surface reaction Al(CH3)3Cl(ads) + WCl5(ads) → Al(CH3)2Cl(ads) + W(CH3)Cl5(ads) on W(110); optB88-vdW//rev-vdW-DF2 (remark: this method puts whole depositions too far uphill; a bond is so stretched that an adsorbate may be little more than its pieces); reaction energy with each species adsorbed separately 2.83 eV
clean (0001) facet of Ru, reaction Ru(dmbd)(CO)3 → Ru(dmbd)(CO)2* + CO* (Ru(dmbd)(CO)3 = tricarbonyl(2,3-dimethylbutadiene)ruthenium) at a full inhibitor layer of (dimethylamino)trimethylsilane (bound by SiMe3(NMe2) → SiC5H14N* + ½ H2; 1.9 per nm²), less one molecule per cell,, 1.57 nm² cell; rev-vdW-DF2//r2SCAN+rVV10 (remark: not checked against measurements); E(adsorbed products) − E(separated reactants) -3.93 eV
H-passivated Si(100)-2×1 with each dimer atom bonded to one H, reaction PH2(tBu) → PH2* + tBu* (opening one of the surface's Si-Si bonds; PH2(tBu) = (tert-butyl)phosphine), 1.18 nm² cell; rev-vdW-DF2//r2SCAN+rVV10 (remark: not checked against measurements); adsorbed-product state energy with respect to the isolated reactants (with annealing of the surface) -0.18 eV
CH3N* → CH2N* + H* on the Si-terminated NiSi2(111) surface; optB88-vdW//rev-vdW-DF2 (remark: not checked against measurements); reaction energy with each species adsorbed separately -0.02 eV
the reaction Al(N(CH3)2)2(acac)* → Al(N(CH3)2)2* + acac* on Al/Ir-terminated IrAl(110), acac: acetylacetonate; rev-vdW-DF2 (remark: this method puts whole depositions too far uphill); reaction energy with each species adsorbed separately 0.19 eV
elementary step BCl3* + * → BCl2* + Cl* on Mo(111); rev-vdW-DF2 (remark: not checked against measurements); reaction energy with each species adsorbed separately -0.47 eV
SiH3* → SiH2* + H* on the Si-terminated CoSi2(111) surface; optB88-vdW//rev-vdW-DF2 (remark: not checked against measurements); reaction energy with each species adsorbed separately -0.18 eV
methylated amorphous SiO2 as a model for SiOCH, with 2.8 Si–CH3 nm⁻² and 1.4 OH nm⁻², reaction Ru(PhEt)(Et-chd) → Ru(PhEt)* + Et-chd (Ru(PhEt)(Et-chd) = (1-ethyl-1,4-cyclohexadiene)(ethylbenzene)ruthenium) at a full inhibitor layer of (dimethylamino)trimethylsilane (bound by SiMe3(NMe2) + H* → SiC3H9* + C2H7N; 0.7 per nm²), 1.45 nm² cell; HSE06-D3(BJ)//r2SCAN+rVV10 (remark: not checked against measurements; one patch of a glass that a learned potential made; the slab may have a lower form); reaction energy including product desorption, relative to the separated reactants 3.11 eV
the reaction CH2CHCHCH2O* → CH2CHCHCHO* + H* on Rh(211); r2SCAN+rVV10//rev-vdW-DF2 (remark: not checked against measurements; the slab's lower magnetic state isn't used); reaction energy with each species adsorbed separately -0.85 eV
the reaction Ir(cod)(Cp)* → Ir(Cp)* + cod* on Ir(111), cod: 1,5-cyclooctadiene; optB88-vdW//rev-vdW-DF2 (remark: this method puts whole depositions too far uphill); reaction energy with each species adsorbed separately -1.99 eV
amorphous MoO3 with 4.1 OH/nm² (model of the native oxide on Mo), reaction Ru(dmpd)2 → Ru(dmpd)* + dmpd* (Ru(dmpd)2 = bis(2,4-dimethylpentadienyl)ruthenium), 1.46 nm² cell; r2SCAN+rVV10 (remark: not checked against measurements; one patch of a glass that a learned potential made); adsorbed-product state energy with respect to the isolated reactants (with annealing of the surface) -0.03 eV
dissociation of adsorbed SiH2Cl into SiHCl* and H* on Si-terminated t-MoSi2(112) (tetragonal); rev-vdW-DF2 (remark: not checked against measurements); reaction energy with each species adsorbed separately -0.34 eV
a-Al2O3 with an OH site density of 7.2 sites/nm², reaction Hf(NEtMe)4 → HfC12H32N4(H)* (in which the surface's O-H bond parts, with what it took from the surface in brackets; Hf(NEtMe)4 = tetrakis(ethylmethylamido)hafnium), 2.22 nm² cell; optB88-vdW//r2SCAN+rVV10 (remark: not checked against measurements; one patch of a glass that a learned potential made; the slab has a lower form); E(adsorbed products) − E(separated reactants) -2.61 eV
the reaction CH2N* → CH2* + N* on Al/Ni-terminated NiAl(110); RPBE//rev-vdW-DF2 (remark: not checked against measurements); reaction energy with each species adsorbed separately 0.87 eV
β-Si3N4(0001) with 6.0 NH2 and 6.0 NH per nm², etch step (*N)2SiF2 + COF2(g) → (*N)SiF3 + *N(COF) (COF2 breaking the Si-N back bond; once the site has reacted with 1 HF; the site also has a dative bond to *NH2), 1.50 nm² cell; rev-vdW-DF2//r2SCAN+rVV10 (remark: not checked against measurements; other bonds change too); relative energy of the product at the best site found (separated reactants as zero) -0.72 eV